First-principles data

Cs2GeSe4 in C2/m, no. 12 by r2SCAN+rVV10 -> Cs 5p orbital occupancy per atom 6.0, cesium 5p band centre (filled states only, valence band top at zero) -7.92 eV, Ge 4s orbital occupancy per atom 1.3, germanium 4s band centre (filled states only, valence band top at zero) -9.35 eV, Ge 4p orbital occupancy per atom 2.3, Se 4p orbital occupancy per atom 4.6
BaLaO2I in P2_1/m, no. 11 by r2SCAN+rVV10 -> Ba 5p orbital occupancy per atom 5.9, barium 5p band centre (filled states only, valence band top at zero) -10.33 eV, La 5d orbital occupancy per atom 1.4, lanthanum 5d band centre (filled states only, valence band top at zero) -1.57 eV, La 4f orbital occupancy per atom 0.2, lanthanum 4f band centre (filled states only, valence band top at zero) -0.76 eV